DFT results

We ran rev-vdW-DF2//r²SCAN+rVV10 on HfCl4 adsorbed on a full inhibitor layer of butanoic acid (bound by nPrCOOH → C4H7O2* + ½ H2; 6.3 per nm²) on bare Ru(0001) (1.57 nm² cell) (remark: not checked against measurements) and found that its molecular ΔE_ads (negative for binding) is -0.30 eV.